monoclinic MgAuF5 in C2/c, #15 by r2SCAN meta-GGA → average volume per atom 13.8 Å³/atom
monoclinic AgTeO3 in P21/m, #11 by r2SCAN meta-GGA → average volume per atom 13.8 Å³/atom